First-principles data

trigonal YOF, lithium in an interstitial position (Li_i) by DFT (r2SCAN) (remark: this charge state isn't settled) => nearest-neighbor Li-F distance (charge state -1) 2.00 Å